First-principles data

Crystal & Space group & System & Theory & Remark & Result \\
\hline
Sr$_2$TaNbN$_2$O$_4$ & I4 & - & LDA & - & directionally averaged hole effective mass (harmonic mean) 0.483 m₀ \\
W$_2$Mo$_2$S$_3$Te$_5$ & P3m1 & - & rVV10 & - & single-crystal elastic constant C33 54.64 GPa; single-crystal elastic constant C44 14.95 GPa; Hill-averaged Poisson ratio 0.235 \\
InSiS3 & C2/m & - & PET-OMat-S+D3(BJ) (machine-learned potential) & - & cell volume per atom 21.5 Å³/atom \\
Cd$_8$TeSe$_4$S$_3$ & Cm & - & HSE & - & directionally averaged hole effective mass (harmonic mean) 0.358 m₀; mixing energy relative to Cd$_2$SeS and Cd$_2$TeSe in the Pmc21 structure 11.37 meV/atom \\
Hf$_5$CN$_4$ & C2/m & - & r²SCAN & - & formation energy -1.78 eV atom⁻¹ \\
ordered Ag$_3$Ga$_{0.5}$Al$_{0.5}$ & P4/mmm & Cd$_\text{Ag}$ defect (next to 8 Ag and 4 Ga), sublattice concentration 1/24 & r²SCAN & - & substitution energy E$_{sub}$ 0.03 eV \\
Li$_3$AlGa$_2$O$_6$ & C2/m & - & r²SCAN & doubtful: it includes the strain energy of another functional's geometry & formation energy -2.47 eV atom⁻¹ \\
1T-HfSe2 & P-3m1 & - & rev-vdW-DF2 & - & cell volume per atom 24.8 Å³/atom \\
GaAlBAs$_3$ & Cm & - & PET-OMAD-S (machine-learned potential) & - & formation energy -0.14 eV atom⁻¹ \\
ZrTi2N4 & Cmcm & Se substituting for N (next to 2 Ti and 2 Zr), 1 in 24 & HSE & - & average DOS within approximately ±0.4 eV of the Fermi level 0.051 states/eV per atom \\
Ir$_2$In$_5$ & C2/c & - & BEEF-vdW & doubtful: it includes the strain energy of another functional's geometry & formation energy -0.10 eV atom⁻¹ \\
PdAgZn$_2$ & Fm$\bar{3}$m & - & MACE-MPA-0 (machine-learned potential) & without LO-TO splitting & ω$_{max}$(Γ) 151 cm^-1 \\
EuGe2-type BaSi$_2$ & - & Ca$_\text{Ba}$ defect, 5.56% Ca doping & HSE & - & average DOS within approximately ±0.4 eV of the Fermi level 0.207 states/eV per atom \\
In$_4$Ga$_3$P$_3$Sb$_4$ & P1 & Al$_\text{In}$ defect (site 2 of 4), sublattice concentration 1/8 & PET-MAD-S 1.6 (machine-learned potential) & - & substitution energy E$_{sub}$ -0.19 eV \\
Cs$_2$TiBr$_5$I & I4mm & - & GGA-PBEsol & - & bulk elastic modulus 11 GPa \\
Sr$_4$Pt$_2$Pd & R$\bar{3}$m & - & GGA-PBEsol & - & bulk elastic modulus 46 GPa \\
Ga5N3P2 & R3m & Zn substituting for Ga (site 3 of 5), 1 in 15 & r²SCAN & - & average DOS within approximately ±0.4 eV of the Fermi level 0.073 states/eV per atom \\
NaAlSi & P4/nmm & Ga substituting for Si, 1 in 8 & GGA-PBEsol & - & average DOS within approximately ±0.4 eV of the Fermi level 0.176 states/eV per atom \\
RuCu$_4$Al$_5$ & Cm & neutral H$_\text{i}$ defect, relative to the pure elements, supercell of 30 atoms & GGA-PBEsol & - & energy of formation -0.10 eV \\
VPd & P4/mmm & - & r²SCAN & - & bulk elastic modulus 216 GPa \\
Hf$_2$Zr$_3$S$_7$Se$_3$ & Cm & - & MS0 & doubtful & conduction-band effective mass 0.61 m₀ \\
Ti2SiF2 & P-3m1 & - & r2SCAN+D3(BJ) & - & cell volume per atom 12.5 Å³/atom \\
Ag$_3$TaSSe$_3$ & R3m & - & r²SCAN & - & lattice parameter a 8.633 angstrom; length of lattice vector c 10.99 angstrom; density 5.432 g cm⁻³; average nearest-neighbor distance ⟨d$_{NN}$⟩ 2.455 angstrom; mean separation ⟨d⟩ between silver and its 4 closest neighbors 2.609 angstrom \\
BaThSb$_2$(10$\bar{1}$0) surface & R$\bar{3}$m & 9.3 Å slab & HISS & doubtful: it includes the strain energy of another functional's geometry & surface energy per unit area 1.24 J/m2 \\